Computed values

r²SCAN+D3(BJ) run on AgNCO [Cmcm, orthorhombic], zinc-on-silver substitution, doped with 25% zinc finished: lattice constant a = 3.646 Å, lattice constant b = 10.26 Å, lattice constant c = 6.108 Å, mean distance from the doped site to its 2 nearest neighbours = 2.003 Å, change in volume per atom = -3.497 %
r²SCAN run on A15 SnMo3, bismuth-on-tin substitution, 1 out of 8 finished: lattice constant a = 5.104 Å, mean distance from the doped site to its 12 nearest neighbours = 2.884 Å, change in volume per atom = 0.588 %
r²SCAN run on Be26AsTe27 [F-43m, cubic] finished: lattice constant a = 17.08 Å
r²SCAN run on GaCdInF6 [P312, trigonal], sulfur-on-fluorine substitution, 1 out of 18 finished: lattice constant a = 5.557 Å, lattice constant c = 5.465 Å, mean distance from the doped site to its nearest neighbour = 2.389 Å, change in volume per atom = -2.913 %